| crystal | space group | method | result |
|---|---|---|---|
| Ca5MnSe6 | C2/m | MACE-MPA-0 (machine-learned potential) | GH 31.36 GPa; Young's modulus (Voigt–Reuss–Hill average) 78.04 GPa; Hill-averaged Poisson ratio 0.244; longitudinal acoustic velocity (polycrystalline average) 4.853 km/s; polycrystalline transverse sound velocity 2.823 km/s; θD^el 316.2 K |
| Nb3Hf3Ge2Si | P-62m | SevenNet-0 (machine-learned potential) | GH 40.71 GPa; Young's modulus (Voigt–Reuss–Hill average) 112.4 GPa; elastic constant C11 219.3 GPa; elastic constant C12 136.5 GPa; elastic constant C13 126.1 GPa; elastic constant C33 202.5 GPa |